Computed values

Crystal	Method	Remark	Nearest-neighbor F distance at the lowest-energy site [Å]	Vertical distance above the outermost atom of the clean surface, at the minimum-energy site [Å]	Adatom spin moment magnitude (Hirshfeld) at the preferred adsorption site [Bohr magnetons]
single lead adatom on the fluorine-terminated (111) surface of silicon (one fluorine atom per top-layer atom)	r2SCAN+rVV10	the adatom is metastable, as it's lower once it enters or rearranges the surface; an idealized termination	2.51	0.97	0.00